Simulation summary

Q: What does DFT-LDA give for a cadmium atom occupying an aluminum lattice site (site 4 of 4) in Al7N2As5 [Cm, no. 8] (site fraction 1/14) (remark: doubtful: it includes the strain energy of another functional's geometry)?
A: The substitution energy is 1.58 eV.

Task: estimate the HSEsol result for the (110) surface plane of intermetallic Ta4Ru3Al [P4/mmm, no. 123] (10.6 Å thick).
Answer: calculated energy gap 0.00 eV

Q: What does PBEsol+DMFT give for the (100) surface plane of intermetallic V2Pd [P4/nmm, no. 129] (5.9 Å thick)?
A: The largest paramagnetic-state d-shell local moment at long times is 2.393 Bohr magnetons and the highest instantaneous on-site magnetic moment of the d electrons is 2.871 Bohr magnetons.

Task: estimate the HSE12s result for intermetallic FeAuZn [P4/nmm, no. 129].
Answer: DOS within ~0.2 eV of EF 0.308 states/eV per atom, spin polarization P close to the Fermi level -27.75 % and highest spin moment of any atom 3.251 Bohr magnetons